BiHgO2Cl (P2_1/m, #11); r²SCAN+rVV10; energy of formation -1.05 eV/atom
Cs5GdO4 (P-1, #2); r2SCAN; energy of formation -1.79 eV/atom
ThTe3 (P21/m); r²SCAN+rVV10; energy of formation -1.14 eV/atom
ZrIr2Si2 (P4/nmm, #129); r2SCAN; energy of formation -1.01 eV/atom